Computed values

Q: What does PBEsol give for the tin zinc telluride SnZnTe2 (space group I4/mcm, #140)?
A: The energy of formation is 0.08 eV per atom.

Q: What does MACE-MPA-0 (machine-learned potential) give for the titanium carbide Ti4C3 (space group R3m, #160)?
A: The energy of formation is -0.79 eV per atom.

Task: estimate the revPBE+D3(BJ) result for ordered SnSSe0.5Te0.5 (space group P3m1, #156) (remark: doubtful: it includes the strain energy of another functional's geometry).
Answer: energy of formation -0.40 eV per atom

Q: What does PBE give for the molybdenum cobalt boride Mo9CoB6 (space group I4/m, #87)?
A: The energy of formation is -0.38 eV per atom.

Q: What does PBEsol give for the barium lithium aluminum oxide Ba2LiAlO4 (space group P4/mmm, #123)?
A: The energy of formation is -2.56 eV per atom.

Task: estimate the PBE result for TaNb3N4 (space group Cmmm).
Answer: energy of formation -0.97 eV per atom

Task: estimate the MACE-MPA-0 (machine-learned potential) result for the magnesium silver phosphide MgAgP (space group Pnma, #62).
Answer: energy of formation -0.28 eV per atom

Q: What does PBE+U give for the thallium tin chromium fluoride TlSnCrF7 (space group Cmcm, #63)?
A: The energy of formation is -2.68 eV per atom.

Task: estimate the rev-vdW-DF2 result for V2SeS (space group C2/m) (remark: doubtful: it includes the strain energy of another functional's geometry).
Answer: energy of formation -0.80 eV per atom

Q: What does LDA give for Pb3C2Ge (space group P3m1, #156) (remark: doubtful: it includes the strain energy of another functional's geometry)?
A: The energy of formation is 1.25 eV per atom.

Q: What does PBE give for AlTaO4 (space group Cmc21)?
A: The energy of formation is -2.72 eV per atom.

Task: estimate the PET-MAD-S 1.6 (machine-learned potential) result for Ca2Ge (space group Fm-3m).
Answer: energy of formation -0.72 eV per atom